r²SCAN+U predicts that CaZnV2O6 (calcium zinc vanadium oxide) (space group P-1) has a volume of 13.4 Å³ per atom.
r²SCAN+rVV10 gives FrPH (space group P1) a volume of 32.8 Å³ per atom.